Simulation summary

Crystal & Space group & Method & ε1 at 633 nm & Imaginary part of the relative permittivity at 633 nm \\
\hline
MgPd2Al2 & P-3m1 & r²SCAN & -6.2 & 8.4 \\
Hf2Pd5Pt5 & C2/m & r²SCAN & -0.13 & 25 \\
W3Cr2 & P4/mmm & r²SCAN & 5.5 & 27 \\
CaNiPaS4 & P2_1/m & r²SCAN & 5.0 & 10 \\
GaNb3Ru4 & R-3m & r²SCAN & 16 & 34 \\
AgIr3Y4 & R-3m & r²SCAN & -6.1 & 13 \\
H2NaPd3 & Cmmm & r²SCAN & -0.32 & 15 \\
In7Ir2La & I4/mmm & r²SCAN & -8.1 & 17 \\
AsBrCu & R-3m & r2SCAN+rVV10 & 8.0 & 5.2 \\
Cu2Sr3Zn4 & P-6m2 & r²SCAN & -13 & 8.2 \\
Al2Rh & I4/mmm & r²SCAN & 13 & 13 \\
Rh3RuZr4 & P4/mmm & r²SCAN & -1.3 & 13 \\
ClCs2Hg & Cmcm & r2SCAN+rVV10 & 1.1 & 2.6 \\
Sb7Ti10 & P-31m & r²SCAN & -0.10 & 16 \\
Al2MgMnPt4 & R-3m & r²SCAN & -7.9 & 9.5 \\
Nb3Mn2Ru & P4/mmm & r²SCAN & 18 & 41 \\